{"formula": "Ag₃CdPt₆", "sg": "Pm", "case": "+2.25% biaxial strain parallel to (010), zero out-of-plane strain", "xc": "PET-OMAD-S (machine-learned potential)", "ΔE vs. the undeformed cell [meV atom⁻¹]": 19.83, "half-trace of the in-plane stress tensor (compression negative) [GPa]": 8.572}
{"formula": "Al₂BP₃", "sg": "P3m1", "xc": "r2SCAN meta-GGA", "frequency of the lowest Γ-point optical mode (negative values denote imaginary frequencies) [cm^-1]": 100.6, "average lattice thermal conductivity at 300 K [W/mK]": 30.39, "κL perpendicular to c at 300 K [W/mK]": 28.84, "c-axis κ_lat at 300 K [W/mK]": 33.48, "orientation-averaged phonon thermal conductivity at 300 K for isotopically pure material [W/mK]": 30.51}
{"formula": "In4Al2NAs5", "sg": "Pm", "case": "on the lattice of In4Al2NP5", "xc": "r2SCAN+SOC", "computed bandgap [eV]": 0.0}
{"formula": "Y3N2", "sg": "C2/m", "xc": "PET-OMat-S (machine-learned potential)", "atomic volume [A^3/atom]": 18}
{"formula": "HfPd5", "sg": "Cmmm", "case": "on the lattice of VPd5", "xc": "r2SCAN meta-GGA", "remark": "without LO-TO splitting", "highest phonon wavenumber at q = 0 (without LO–TO splitting) [cm^-1]": 232}
{"formula": "GaAlIn₃Sb₅", "sg": "Cm", "xc": "HSE06 hybrid DFT", "electron effective mass [m0]": 0.04}
{"formula": "ScBrI₂", "sg": "C2/m", "case": "at 1.5 GPa", "xc": "HSE06+D3", "remark": "without LO-TO splitting", "highest phonon wavenumber at q = 0 (without LO–TO splitting) [cm^-1]": 274}
{"formula": "Al₂B₄AsP₅", "sg": "Cm", "xc": "r2SCAN meta-GGA", "remark": "doubtful", "electron effective mass [m0]": 0.38}
{"formula": "Al₄CoRh₂", "sg": "R3̄m", "xc": "r2SCAN meta-GGA", "atomic volume [A^3/atom]": 14}
{"formula": "GaCu₂PSe₄", "sg": "I4̄2m", "xc": "r2SCAN+rVV10", "atomic volume [A^3/atom]": 22}
{"formula": "Ga₃PdSr₂", "sg": "P6̄m2", "xc": "SevenNet-0 (machine-learned potential)", "bulk modulus B [GPa]": 38}
{"formula": "Zn", "sg": "Fm-3m", "xc": "HISS", "remark": "doubtful", "average electron speed at the Fermi level [10⁵ m/s]": 15.32, "E − E_hcp [meV atom⁻¹]": 50.06}